Q: What does r²SCAN+rVV10 give for BPSe4 (I222)?
A: The mean Bader basin volume (B) is 6.7 Å³, the mean Bader basin volume (P) is 15.0 Å³ and the mean Bader basin volume (Se) is 32.1 Å³.

Task: estimate the r2SCAN result for MgGa5 (P-62m, hexagonal).
Answer: mean Bader basin volume (Mg) 6.6 Å³ and mean Bader basin volume (Ga) 20.5 Å³

Q: What does r²SCAN+U give for Zn2CrV3O8 (R-3, rhombohedral)?
A: The mean Bader basin volume (Zn) is 10.6 Å³, the mean Bader basin volume (Cr) is 7.6 Å³, the mean Bader basin volume (V) is 7.8 Å³ and the mean Bader basin volume (O) is 11.9 Å³.

Task: estimate the r²SCAN+rVV10 result for Ca4BiAsBr2 (P2/m, monoclinic).
Answer: mean Bader basin volume (Ca) 15.3 Å³, mean Bader basin volume (Bi) 51.4 Å³, mean Bader basin volume (As) 44.1 Å³ and mean Bader basin volume (Br) 41.8 Å³

Task: estimate the r2SCAN result for SrRuO3 (P63mc).
Answer: mean Bader basin volume (Sr) 17.6 Å³, mean Bader basin volume (Ru) 10.6 Å³ and mean Bader basin volume (O) 13.4 Å³

Q: What does r2SCAN give for Zr2SiAsS2 (P-4m2, tetragonal)?
A: The mean Bader basin volume (Zr) is 13.1 Å³, the mean Bader basin volume (Si) is 16.6 Å³, the mean Bader basin volume (As) is 19.8 Å³ and the mean Bader basin volume (S) is 21.7 Å³.

Q: What does r2SCAN give for ZrCu3Ge2 (C2/m, monoclinic)?
A: The mean Bader basin volume (Zr) is 15.2 Å³, the mean Bader basin volume (Cu) is 12.5 Å³ and the mean Bader basin volume (Ge) is 18.1 Å³.

Q: What does r2SCAN give for NiRh2Ir8 (C2/m, monoclinic)?
A: The mean Bader basin volume (Ni) is 9.7 Å³, the mean Bader basin volume (Rh) is 12.8 Å³ and the mean Bader basin volume (Ir) is 14.6 Å³.

Q: What does r2SCAN give for Ti3MnIr4 (P4/mmm, tetragonal)?
A: The mean Bader basin volume (Ti) is 8.7 Å³, the mean Bader basin volume (Mn) is 10.1 Å³ and the mean Bader basin volume (Ir) is 20.5 Å³.

Task: estimate the r2SCAN result for Ta2NbAu (Cmmm, orthorhombic).
Answer: mean Bader basin volume (Ta) 17.3 Å³, mean Bader basin volume (Nb) 16.5 Å³ and mean Bader basin volume (Au) 19.8 Å³

Q: What does r2SCAN give for KYHg2F8 (Pmmm, orthorhombic)?
A: The mean Bader basin volume (K) is 16.7 Å³, the mean Bader basin volume (Y) is 12.1 Å³, the mean Bader basin volume (Hg) is 18.0 Å³ and the mean Bader basin volume (F) is 13.9 Å³.

Q: What does r2SCAN give for SmMo6Se8 (R-3, rhombohedral)?
A: The mean Bader basin volume (Sm) is 19.2 Å³, the mean Bader basin volume (Mo) is 14.2 Å³ and the mean Bader basin volume (Se) is 26.0 Å³.